| Compound | System | Theory | Remark | Passivation energy relative to H2 molecules (negative if exothermic) with the Fermi level at Si midgap [eV] |
|---|---|---|---|---|
| C_Si + H near the Si4O5N2/Si(001) interface | 3.5 angstroms inside the silicon from interface 1 | HISS | one site in one model; not checked against measurements | -0.13 |